{"compound": "gaseous C2H4", "system": "name: ethylene", "method": "ωB97X-D3(BJ)", "charge on each CH2 unit by Hirshfeld partitioning [e]": 0.00}